{"compound": "PtGe₂", "space_group": "Pnnm, no. 58", "system": "+2% biaxial strain in the (001) plane, other dimensions held", "method": "PET-MAD-S 1.6 (machine-learned potential)", "ΔE vs. the undeformed cell [meV/atom]": 12.97, "average in-plane stress (tensile positive) [GPa]": 5.588}
{"compound": "HfLu", "space_group": "P6̄m2, no. 187", "method": "PET-OMat-S (machine-learned potential)", "atomic volume [Å³ per atom]": 25.2}
{"compound": "Na₂ZrMoO₆", "space_group": "R3, no. 146", "method": "PBE", "remark": "doubtful", "average electron effective mass [mₑ]": 0.84}
{"compound": "NaAgCl₂", "space_group": "P4/mmm, no. 123", "method": "r2SCAN", "E_f [eV atom⁻¹]": -1.36}